crystal & symmetry & case & method & remark & result \\
\hline
Mn$_2$AlGe & I4mm, No. 107 & - & HSE06 & - & volume 13.1 Å³ per atom \\
Ag$_2$Al$_2$STe$_3$ & C2, No. 5 & external pressure of 1.5 GPa & r2SCAN & without LO-TO splitting & highest zone-center phonon frequency 413 cm⁻¹ \\
Zr4NiCu & Cmmm & - & PBEsol & without LO-TO splitting & highest zone-center phonon frequency 220 cm⁻¹ \\
Pt$_2$NiAl & P4/mmm, No. 123 & - & PBEsol & - & density of states within about 0.2 eV of the Fermi level 0.889 states/eV per atom; mean Fermi velocity 2.915 10⁵ m/s; shear modulus (Hill average) 100.4 GPa; Young's modulus (Hill average) 263.8 GPa; elastic constant C11 347.2 GPa; elastic constant C12 184.1 GPa \\
CuCNSe & P6$_3$mc, No. 186 & keeping the CuCNS lattice & PBEsol & - & lowest optical phonon at the zone centre (negative if imaginary) -35.04 cm⁻¹; mean electronic relative permittivity 5.544; long-wavelength refractive index (mean over directions) 2.355; birefringence (extraordinary less ordinary index) 0.534 \\
CdZn$_2$In$_2$O$_6$ & R3m, No. 160 & (11$\bar{2}$0)-plane biaxial strain: +1.5% & r2SCAN+D3(BJ)-ATM & - & energy relative to the unstrained cell 3.339 meV/atom; mean in-plane stress, positive in tension 2.694 GPa \\
Cu$_2$InGaTe$_4$ & I$\bar{4}$2m, No. 121 & (001)-plane biaxial strain: +1.5% & PET-MAD-S 1.6 (machine-learned potential) & - & lowest optical phonon at the zone centre (negative if imaginary) 52.44 cm⁻¹ \\
Y$_4$Se$_3$SCl$_4$ & Fmm2, No. 42 & - & PET-MAD-S 1.6+D3(BJ) (machine-learned potential) & - & volume 28.2 Å³ per atom \\
CaCoRuGe$_2$ & I$\bar{4}$m2, No. 119 & - & PET-OMat-S (machine-learned potential) & - & shear modulus (Hill average) 53.92 GPa; Young's modulus (Hill average) 136.7 GPa; elastic constant C11 174.6 GPa; elastic constant C12 62.23 GPa; elastic constant C13 67.10 GPa; elastic constant C33 142.2 GPa \\
TiV$_2$C$_2$ & R$\bar{3}$m, No. 166 & - & HSE06 & - & formation energy -0.81 eV per atom \\
CsKSe & P4$_2$/mmc, No. 131 & - & r2SCAN & - & elastic constant C13 9.89 GPa; elastic constant C33 25.26 GPa; elastic constant C44 2.64 GPa; Poisson's ratio (Hill average) 0.364; longitudinal speed of sound in a polycrystal 2.601 km/s; transverse speed of sound in a polycrystal 1.202 km/s \\
In$_4$O$_5$Te & C2/m, No. 12 & - & MACE-MPA-0 (machine-learned potential) & - & formation energy -1.15 eV per atom \\